Computed values

According to r2SCAN on r2SCAN+rVV10 geometries, a surface Si atom (bonded to H and 3 Si; 1.1 Å below the adsorbate-free surface's top heavy atom) beside reacted H2S (split into SH (on Si) and H (on Si)) on Si(111)-2×2 with adatoms plus rest atoms, clean (coverage 0.65 per nm²) (remark: the real surface's full reconstruction is left out; other products may be lower) has a Bader charge of Si (ground state) of 0.76 e and a Bader charge of Si (with the core hole, counting its charge) of -0.80 e.